First-principles data

optB86b-vdW run on C8H18N2O4 (C2/m), at 2 GPa (remark: doubtful) finished: conduction-band effective mass = 2.00 m₀
DFT-PBEsol run on CsNa2TaSe3O (No. 8) finished: conduction-band effective mass = 1.41 m₀
DFT-r2SCAN run on AgSbS2 (Pnma), +0.5% biaxial strain in the (010) plane finished: conduction-band effective mass = 0.36 m₀
DFT-r2SCAN run on KFeF6 (R-3) (remark: doubtful) finished: conduction-band effective mass = 6.32 m₀